According to OFR2, Y2ScZrP4 (P2/m) has an electronic density of states near the Fermi level (within about 0.2 eV) of 0.224 states/eV per atom.
According to PET-OMat-S (machine-learned potential), Zr3N2 (R-3m) has a lowest zone-center optical phonon frequency (negative if imaginary) of 106.9 1/cm.
At the HSE level, NaAlSe2 (C2/c) (+1.6% biaxial strain in the (001) plane, other dimensions held) (remark: without LO-TO splitting) shows a highest phonon wavenumber at q = 0 (without LO–TO splitting) of 426 1/cm.
At the r2SCAN+rVV10 level, CrAu5 (Cmmm) (-0.75% biaxial strain in the (001) plane) shows a calculated VBM–CBM gap of 0.0 eV.
According to GGA-PBEsol, Ir$_{2}$NiGa (P4/mmm) has a bulk modulus B$_{0}$ of 277 GPa.
At the GGA-PBEsol level, MoNiAl$_{2}$ (Fm$\bar{3}$m) shows a unit-cell parameter a of 5.974 Å, a density ρ of 6.499 g/cm3, a mean distance to the closest neighbouring atom of 2.587 Å, a shortest Mo–neighbor distance in the first coordination shell of 2.587 Å and a maximum distance from Mo to its first-shell neighbors of 2.587 Å.
At the r²SCAN level, TiVSi$_{2}$C$_{4}$ (Pm) shows an average distance between Si and its 4 nearest neighbours of 1.894 Å and an average distance between V and its 4 nearest neighbours of 1.950 Å.
According to r²SCAN, TaAu3 (I4/mmm) has a basal-plane ρλ of 16.26 10⁻¹⁶ Ω m² and a ρ × λ parallel to the c axis of 15.73 10⁻¹⁶ Ω m².
At the r2SCANh level, CsZnAs (P$\bar{6}$m2) shows a calculated minimum direct band gap of 1.300 eV.
At the HSE06+D3(BJ) level, BiSAt (P21/m) shows a formation energy from the elements of -0.6 eV per atom.
According to r²SCAN, ordered Ba$_{0.5}$Sr$_{0.5}$Al$_{2}$O$_{4}$ (P1) has a CBM effective mass of 0.44 m0.
According to HSE06+D3(BJ), Nb$_{3}$VO$_{10}$ (Pm) has a volume of 13 A^3/atom.